First-principles data

At the r²SCAN level, CdGaNO (Pca21) shows a calculated energy band gap of 0.87 eV.
At the SOGGA level, Na substituting for Y (site 1 of 2) in cubic Y2O3 (Ia-3) (1 in 16) shows a cell spin magnetic moment of 1.999 Bohr magnetons and a maximum atom-resolved spin moment of 0.126 Bohr magnetons.
According to HSE06+D3, a two-dimensional structure of WMo₃Se₄Te₄ (#8) (3-layer) has a calculated minimum direct energy gap of 0.622 eV.
According to HSE06, Pt substituting for Cd in CdAs2 (I4122) (1 in 8) has a substitutional energy of 0.74 eV.